First-principles data

rock-salt LiF by GW (G0W0@LDA) -> calculated smallest direct gap 14.08 eV [observed: band gap = 13.7 eV (single crystal, direct)]